Calculated properties

Calculations on amorphous SnO2-WO3-ZnO (16 mol% WO3 and 13 mol% ZnO, balance SnO2) with r²SCAN+rVV10 (remark: a learned potential made the glass) yield a harmonic lattice specific heat C_V at 100 K of 0.158 kJ/(kg K), a harmonic lattice specific heat C_V at 150 K of 0.233 kJ/(kg K), a harmonic lattice specific heat C_V at 200 K of 0.290 kJ/(kg K), a harmonic lattice specific heat C_V at 250 K of 0.334 kJ/(kg K), a harmonic lattice specific heat C_V at 300 K of 0.366 kJ/(kg K) and a harmonic lattice specific heat C_V at 400 K of 0.409 kJ/(kg K).

With r²SCAN+rVV10, we obtain for amorphous Al2O3-TiO2-HfO2 (32.3 mol% HfO2 and 29 mol% Al2O3, balance TiO2) (remark: a learned potential made the glass) a harmonic lattice specific heat C_V at 100 K of 0.166 kJ/(kg K), a harmonic lattice specific heat C_V at 150 K of 0.272 kJ/(kg K), a harmonic lattice specific heat C_V at 200 K of 0.361 kJ/(kg K), a harmonic lattice specific heat C_V at 250 K of 0.431 kJ/(kg K), a harmonic lattice specific heat C_V at 300 K of 0.484 kJ/(kg K) and a harmonic lattice specific heat C_V at 400 K of 0.555 kJ/(kg K).

With r²SCAN+rVV10, we obtain for amorphous Te29As24Sb24Se23 (remark: a learned potential made the glass) a harmonic lattice specific heat C_V at 100 K of 0.190 kJ/(kg K), a harmonic lattice specific heat C_V at 150 K of 0.215 kJ/(kg K), a harmonic lattice specific heat C_V at 200 K of 0.227 kJ/(kg K), a harmonic lattice specific heat C_V at 250 K of 0.232 kJ/(kg K), a harmonic lattice specific heat C_V at 300 K of 0.236 kJ/(kg K) and a harmonic lattice specific heat C_V at 400 K of 0.239 kJ/(kg K).

With r²SCAN+rVV10, we obtain for amorphous Zr0.58Hf0.42O1.22N0.52 (remark: a learned potential made the glass) a harmonic lattice specific heat C_V at 100 K of 0.135 kJ/(kg K), a harmonic lattice specific heat C_V at 150 K of 0.206 kJ/(kg K), a harmonic lattice specific heat C_V at 200 K of 0.263 kJ/(kg K), a harmonic lattice specific heat C_V at 250 K of 0.304 kJ/(kg K), a harmonic lattice specific heat C_V at 300 K of 0.335 kJ/(kg K) and a harmonic lattice specific heat C_V at 400 K of 0.373 kJ/(kg K).

Calculations on amorphous Sn0.38In0.36Ga0.26O1.69 with r²SCAN+rVV10 (remark: a learned potential made the glass) yield a harmonic lattice specific heat C_V at 500 K of 0.457 kJ/(kg K) and a harmonic lattice specific heat C_V at 600 K of 0.472 kJ/(kg K).

Calculations on amorphous Se61Ge32As7 with r²SCAN+rVV10 (remark: a learned potential made the glass) yield a harmonic lattice specific heat C_V at 100 K of 0.218 kJ/(kg K), a harmonic lattice specific heat C_V at 150 K of 0.264 kJ/(kg K), a harmonic lattice specific heat C_V at 200 K of 0.287 kJ/(kg K), a harmonic lattice specific heat C_V at 250 K of 0.300 kJ/(kg K), a harmonic lattice specific heat C_V at 300 K of 0.307 kJ/(kg K) and a harmonic lattice specific heat C_V at 400 K of 0.315 kJ/(kg K).

With r2SCAN, we obtain for amorphous Fe77P18Cr5 (remark: a learned potential made the glass) a harmonic lattice specific heat C_V at 500 K of 0.470 kJ/(kg K) and a harmonic lattice specific heat C_V at 600 K of 0.475 kJ/(kg K).

Calculations on amorphous Cu69Hf31 with r2SCAN (remark: a learned potential made the glass) yield a harmonic lattice specific heat C_V at 500 K of 0.247 kJ/(kg K) and a harmonic lattice specific heat C_V at 600 K of 0.249 kJ/(kg K).

Calculations on amorphous Zr76Si24 oxynitride with 32% N with r²SCAN+rVV10 (remark: a learned potential made the glass) yield a harmonic lattice specific heat C_V at 500 K of 0.574 kJ/(kg K) and a harmonic lattice specific heat C_V at 600 K of 0.597 kJ/(kg K).

Calculations on amorphous Ge34As26Se40 with r²SCAN+rVV10 (remark: a learned potential made the glass) yield a harmonic lattice specific heat C_V at 500 K of 0.323 kJ/(kg K) and a harmonic lattice specific heat C_V at 600 K of 0.325 kJ/(kg K).

With r2SCAN, we obtain for amorphous Ta63Zr37 (remark: a learned potential made the glass; some cells are partly ordered) a harmonic lattice specific heat C_V at 500 K of 0.167 kJ/(kg K) and a harmonic lattice specific heat C_V at 600 K of 0.167 kJ/(kg K).

With r²SCAN+rVV10, we obtain for amorphous Ge0.2P0.1Se0.7 (remark: a learned potential made the glass) a harmonic lattice specific heat C_V at 500 K of 0.333 kJ/(kg K) and a harmonic lattice specific heat C_V at 600 K of 0.336 kJ/(kg K).